- SnC (tin carbide) [P6_3mc, no. 186], (10-10) facet, 9.2 Å film, hydrogen-capped: vdW-DF-C09 ionisation energy 4.5 eV